First-principles data

ordered AlTa0.5Nb0.5O4 [Cm]
functional: DFT-PBEsol
longitudinal wave speed cL in a polycrystal: 7.431 km s⁻¹
transverse acoustic velocity vT in polycrystalline form: 3.861 km s⁻¹
θD from elastic constants: 565.6 K

ordered Ta0.5Nb0.5PO5 [P4mm]
functional: DFT-PBEsol
longitudinal wave speed cL in a polycrystal: 6.691 km s⁻¹
transverse acoustic velocity vT in polycrystalline form: 3.699 km s⁻¹
θD from elastic constants: 536.6 K